Calculations on Nb3S3Se [P21/m] with r2SCAN+rVV10 yield a volume of 19.7 Å³ per atom. Calculations on infinite-layer FeO2Sr with r²SCAN yield a formation energy of -2.24 eV per atom. Calculations on BMoTc [Cmcm] with r²SCAN yield a shear modulus of 157 GPa and a Young's modulus of 405 GPa. Calculations on Al10O19Si2 [Pm] with r²SCAN yield a shear modulus of 69 GPa and a Young's modulus of 176 GPa. With r²SCAN, we obtain for molybdenum oxytrifluoride [P21/c] (remark: the magnetic order is undecided) a largest atomic moment of 0.41 μB, a magnetisation of 0.17 T and a lead of parallel spins over the best other order of 0.0 meV per magnetic atom. Calculations on ZnSeO3·H2O [P21/c] with r2SCAN's bands fitted to HSE06's (with spin-orbit coupling) yield a band gap of the bands used, in HSE06 with spin-orbit coupling of 5.96 eV. Calculations on Ag2CdS4Si [I-42m] with r²SCAN yield a formation energy of -0.56 eV per atom. Calculations on CuInMg2S4 [I-42m] with HSE06 yield a volume of 22.1 Å³ per atom.